## NbV6Mo5 (Cmmm)
r2SCAN meta-GGA results
resistivity times mean free path along worst axis: 7.80 ×10⁻¹⁶ Ω m²

## Sc<sub>5</sub>TiCu<sub>4</sub> (P4/mmm)
r2SCAN meta-GGA results
resistivity times mean free path along worst axis: 28.7 ×10⁻¹⁶ Ω m²

## Ti<sub>6</sub>Ir<sub>5</sub>Pt (C2/m)
r2SCAN meta-GGA results
resistivity times mean free path along worst axis: 23.3 ×10⁻¹⁶ Ω m²

## Ni<sub>15</sub>IrZn<sub>4</sub> (P4/mmm)
r2SCAN meta-GGA results
resistivity times mean free path along worst axis: 22.0 ×10⁻¹⁶ Ω m²
spin polarisation of current: 30 %

## CoPd<sub>2</sub>Se<sub>6</sub> (C2/m)
r2SCAN+rVV10 results
resistivity times mean free path along worst axis: 76.5 ×10⁻¹⁶ Ω m²

## Mg<sub>2</sub>PdIn<sub>8</sub> (P4/mmm)
r2SCAN meta-GGA results
resistivity times mean free path along worst axis: 15.3 ×10⁻¹⁶ Ω m²

## Ta<sub>3</sub>VB<sub>8</sub> (P6/mmm)
r2SCAN meta-GGA results
resistivity times mean free path along worst axis: 9.45 ×10⁻¹⁶ Ω m²

## Ag<sub>8</sub>ZnAl<sub>2</sub> (C2/m)
r2SCAN meta-GGA results
resistivity times mean free path along worst axis: 13.4 ×10⁻¹⁶ Ω m²

## ZrTaSe<sub>4</sub> (P2/m)
r2SCAN+rVV10 results
resistivity times mean free path along worst axis: 205 ×10⁻¹⁶ Ω m²

## GdIrGe<sub>2</sub> (Immm)
r2SCAN meta-GGA results
resistivity times mean free path along worst axis: 55.7 ×10⁻¹⁶ Ω m²

## SrRh<sub>2</sub>Sb<sub>2</sub> (C2/m)
r2SCAN meta-GGA results
resistivity times mean free path along worst axis: 26.9 ×10⁻¹⁶ Ω m²

## Ti<sub>8</sub>Co<sub>2</sub>Bi (C2/m)
r2SCAN meta-GGA results
resistivity times mean free path along worst axis: 32.8 ×10⁻¹⁶ Ω m²

## BaAg2BiS4 (I-42m)
r2SCAN+rVV10 results
resistivity times mean free path along worst axis: 458 ×10⁻¹⁶ Ω m²

## LaRuRhB<sub>2</sub> (F222)
r2SCAN meta-GGA results
resistivity times mean free path along worst axis: 34.7 ×10⁻¹⁶ Ω m²

## LaIrPN (P4/nmm)
r2SCAN meta-GGA results
resistivity times mean free path along worst axis: 59.0 ×10⁻¹⁶ Ω m²

## Sc<sub>3</sub>Ni<sub>4</sub>Sn<sub>4</sub> (Immm)
r2SCAN meta-GGA results
resistivity times mean free path along worst axis: 57.0 ×10⁻¹⁶ Ω m²

## Ta<sub>6</sub>VMo<sub>5</sub> (Immm)
r2SCAN meta-GGA results
resistivity times mean free path along worst axis: 11.3 ×10⁻¹⁶ Ω m²

## TiCo<sub>2</sub>Ni<sub>6</sub> (C2/m)
r2SCAN meta-GGA results
resistivity times mean free path along worst axis: 14.4 ×10⁻¹⁶ Ω m²
spin polarisation of current: 48 %

## MnFeB (Pnma)
r2SCAN meta-GGA results
resistivity times mean free path along worst axis: 16.0 ×10⁻¹⁶ Ω m²
spin polarisation of current: 34 %

## Pt2ZnAl (P4/mmm)
r2SCAN meta-GGA results
resistivity times mean free path along worst axis: 15.2 ×10⁻¹⁶ Ω m²

## Mg12Ag2Ga5 (C2/m)
r2SCAN meta-GGA results
resistivity times mean free path along worst axis: 25.7 ×10⁻¹⁶ Ω m²

## Sc<sub>2</sub>Ni<sub>5</sub>GaB<sub>2</sub> (P4/mbm)
r2SCAN meta-GGA results
resistivity times mean free path along worst axis: 15.4 ×10⁻¹⁶ Ω m²

## ScZrPdIn (P4mm)
r2SCAN meta-GGA results
resistivity times mean free path along worst axis: 13.8 ×10⁻¹⁶ Ω m²

## In3SbTe2 (I4/mmm)
r2SCAN+rVV10 results
resistivity times mean free path along worst axis: 23.4 ×10⁻¹⁶ Ω m²

## Y<sub>2</sub>MnPt<sub>4</sub>Ga<sub>3</sub> (P-4m2)
r2SCAN meta-GGA results
resistivity times mean free path along worst axis: 35.3 ×10⁻¹⁶ Ω m²

## La2AgSn (P21/m)
r2SCAN meta-GGA results
resistivity times mean free path along worst axis: 58.4 ×10⁻¹⁶ Ω m²
spin polarisation of current: 54 %

## MgIn4Sn (C2/c)
r2SCAN meta-GGA results
resistivity times mean free path along worst axis: 12.9 ×10⁻¹⁶ Ω m²

## Sc<sub>5</sub>Mg<sub>2</sub>Ir<sub>2</sub>In (P4/mbm)
r2SCAN meta-GGA results
resistivity times mean free path along worst axis: 20.7 ×10⁻¹⁶ Ω m²

## ScZr5Al6 (Immm)
r2SCAN meta-GGA results
resistivity times mean free path along worst axis: 17.5 ×10⁻¹⁶ Ω m²

## CaPdCuAl (R3m)
r2SCAN meta-GGA results
resistivity times mean free path along worst axis: 22.1 ×10⁻¹⁶ Ω m²

## PtAg<sub>4</sub> (C2/m)
r2SCAN meta-GGA results
resistivity times mean free path along worst axis: 13.4 ×10⁻¹⁶ Ω m²

## NiCuAs (P4/nmm)
r2SCAN meta-GGA results
resistivity times mean free path along worst axis: 9.55 ×10⁻¹⁶ Ω m²